Calculated properties

formula; case; method; remark; single stable charge state over the full range of E_F in the Ge gap [e]
O vacancy with added H and OH near the interface of GeO2 on Ge(001); distance from interface 1 into the amorphous GeO2: 0.4 Å; r²SCAN; "one site in one model; shallow levels aren't counted; a lower structure may be missing"; 0.00